DFT results

| crystal | symmetry | system | experimental value | theory | remark | maximum site-projected spin moment [Bohr magnetons] |
|---|---|---|---|---|---|---|
| NiSrF₄ | - | (010)-oriented film, roughly 7 angstroms thick, using the ordered phase's crystallographic axes, outermost fluorine atoms replaced by hydrogen | - | r²SCAN | - | 1.656 |
| WCu₂O₅ | C2/m, #12 | S-for-O substitution (4-fold site), 1 in every 20 substituted | - | r²SCAN | - | 0.703 |
| MnSrF₆ | R3̄m, #166 | S-for-F substitution, 1 in every 24 substituted | - | HISS | - | 2.910 |
| scheelite-type zirconium orthogermanate | - | Bi-for-Zr substitution, dopant: Bi, 25% | - | r2SCAN+D3(BJ)-ATM | - | 0.170 |
| GdBi | Fm-3m | (001) surface, 12.6 Å film | - | r²SCAN | - | 6.806 |
| FeGaCu₂S₄ | C2, #5 | - | - | HSE06 | - | 3.844 |
| CoNaF₃ | Cmcm, #63 | - | CoNaF3 (Pnma): ordered moment = 3.4 μB (for Co, 4.2 K) | r2SCAN+rVV10 | - | 2.692 |
| HgMnRb₂Cl₆ (100) | Fm3̄m, #225 | 7.2 Å thick layer | - | r2SCAN+rVV10 | not the ground state; doubtful: the run may have ended in a false, metastable or unconverged electronic or spin state | 3.119 |